the reaction O3* → O2* + O* on Ir(111) precovered with 1.9 acac per nm² (1.61 nm² cell, acac: acetylacetonate) was studied in harmonic transition-state theory on rev-vdW-DF2 (remark: this method missed its lab check on clean surfaces' barriers; an adsorbed state may be short-lived; it may split as it lands; no saddle was found on the path), where its decadic logarithm of the forward rate coefficient in s⁻¹ at 200 °C equals 13.0, its decadic logarithm of the forward rate coefficient in s⁻¹ at 300 °C equals 13.1 and its decadic logarithm of the forward rate coefficient in s⁻¹ at 400 °C equals 13.1.
HI* → H* + I* on F-precovered Rh(111) (11.9 F/nm²) (lateral cell area: 1.01 nm²) was studied in harmonic transition-state theory on r2SCAN+rVV10//rev-vdW-DF2 (remark: the same calculation in rev-vdW-DF2 missed its lab check on clean surfaces' barriers; an adsorbed state may be short-lived; no saddle, as the path falls straight to the products; the slab's lower magnetic state isn't used), where its decadic logarithm of the forward rate coefficient in s⁻¹ at 200 °C equals 9.6, its decadic logarithm of the forward rate coefficient in s⁻¹ at 300 °C equals 10.0 and its decadic logarithm of the forward rate coefficient in s⁻¹ at 400 °C equals 10.3.
the reaction Mo((CH3)3CN)2(N(CH3)2)2* + H* → Mo((CH3)3CN)2(N(CH3)2)* + HN(CH3)2* on Mo(321) precovered with 7.8 H per nm² (lateral cell area: 1.67 nm²) was studied in harmonic transition-state theory on optB88-vdW//rev-vdW-DF2 (remark: the same calculation in rev-vdW-DF2 missed its lab check on clean surfaces' barriers; the barrier may be too low, as DFT didn't follow the whole path; DFT didn't follow the whole path; may be too fast, as any rise to the separated fragments isn't counted), where its log10 of the forward rate constant in site⁻¹ s⁻¹ at 200 °C and unit coverages equals -1.3, its log10 of the forward rate constant in site⁻¹ s⁻¹ at 300 °C and unit coverages equals 1.3 and its log10 of the forward rate constant in site⁻¹ s⁻¹ at 400 °C and unit coverages equals 3.1.
chlorine-assisted abstraction CH3OH* + Cl* → CH3O* + HCl* on Ru(0001) precovered with 5.9 Cl per nm² (lateral cell area: 1.02 nm²) was studied in harmonic transition-state theory on optB88-vdW//rev-vdW-DF2 (remark: the same calculation in rev-vdW-DF2 missed its lab check on clean surfaces' barriers; the saddle has no imaginary mode on a rigid slab; the barrier may be too low, as DFT didn't follow the whole path; DFT didn't follow the whole path; the saddle is mainly another motion than the bond's breaking), where its log10 of the forward rate constant in site⁻¹ s⁻¹ at 200 °C and unit coverages equals -4.6, its log10 of the forward rate constant in site⁻¹ s⁻¹ at 300 °C and unit coverages equals -1.6, its log10 of the forward rate constant in site⁻¹ s⁻¹ at 400 °C and unit coverages equals 0.4 and its log10 of the reverse rate coefficient in s⁻¹ per surface site at 300 °C, for unit coverages of the reacting species equals 6.5.